Computed values

Within r2SCAN ΔSCF on r2SCAN+rVV10 geometries, an O atom (in C2F3O2; bonded to C) of reacted CF3COOH (split into C2F3O2 (on Si) and H (on O)) on dried amorphous SiO2, with strained, exposed Si and 1.4 free OH per nm² (coverage 0.69 per nm²) (remark: its lab check passed, but had no case like this; one small patch, and a learned potential made the glass; the surface is metastable, as it has a lower form; other products may be lower) is found to have a core-level O 1s binding energy (from the vacuum level of the adsorbate-free surface, calibrated to one measured line) of 538.85 eV, a core-level O 1s binding-energy shift (relative to the substrate's own line) of 0.68 eV, an initial-state part of the O 1s shift (relative to the substrate's own line) of 0.50 eV and a final-state (screening) part of the O 1s shift (relative to the substrate's own line) of 0.18 eV.